Calculated properties

We ran r2SCAN+U on triclinic As1 Cr2 O6 Tc1 (P1, No. 1) and found that its TC is 291 K, its TMF is 507 K, its Weiss temperature is -524 K, its magnon energy bandwidth is 128 meV, its Dsw is 244 meV Å² and its Aex is 3.4 pJ/m.
We ran r2SCAN+U on ZnCr2VO6 (P1) and found that its TC is 47 K, its TMF is 97 K, its Weiss temperature is 72 K, its magnon energy bandwidth is 65 meV, its Dsw is 21 meV Å² and its Aex is 0.60 pJ/m.